| Crystal | Space group | System | Method | Result |
|---|---|---|---|---|
| MoKO₂ | R-3m | - | r2SCAN+U | net moment per magnetic atom with spins free to turn 0.00 μB |
| WAl₂O₆ | P-31m | - | r2SCAN meta-GGA | bulk modulus 270 GPa |
| Co₂SrGeO₆ | P-1 | non-spin-polarized | r2SCAN+U | calculated least direct gap 2.80 eV |
| HgCuO₂ | P2₁/c | - | r2SCAN meta-GGA | formation energy -0.54 eV/atom |
| magnesium scandium sulfide | Fd-3m | - | diffusion Monte Carlo on cohesion (with LDA's fixed nodes, against r2SCAN) | correction by diffusion Monte Carlo to the cohesive energy -0.14 eV per atom |
| RhAlGaFeO₆ | P3m1 | - | r2SCAN+U | volume 10.2 Å³/atom |
| V2CoRu3GeAs | Pmm2 | - | DFT (PBEsol) | volume 12.9 Å³/atom |
| ordered In₀.₅Ga₀.₅VO₃ | P-3m1 | - | r2SCAN+U | density 5.60 g/cm³; energy above competing phases 58 meV/atom |
| Bi3GaTe6 | P21/c | - | r2SCAN meta-GGA | density 6.69 g/cm³; energy above competing phases 6 meV/atom; cohesive energy 2.63 eV/atom |
| Sr3CoRuO6 | C2/c | - | r2SCAN+U | magnetic moment 0.00 μB/atom |
| HfFe4Si2 | Pnnm | element: Fe | r2SCAN, contact part | contact hyperfine field at Fe 7.8 T |
| Pt3C | P21/m | - | r2SCAN meta-GGA | calculated band gap 0.00 eV |
| FeV | Fd-3m | - | OFR2 | density 7.55 g/cm³; states at Fermi level 0.45 per eV per atom |
| Si₂CO₂ | C2 | - | r2SCAN+rVV10 | volume 11.4 Å³/atom |
| Pd₅CoSe₄ | I222 | - | r2SCAN meta-GGA | density 8.95 g/cm³; energy above competing phases 72 meV/atom; cohesive energy 3.78 eV/atom; states at Fermi level 0.53 per eV per atom |
| Lu3CuO6 | Ibca | (111) surface | r2SCAN+U | ionization potential 6.12 eV |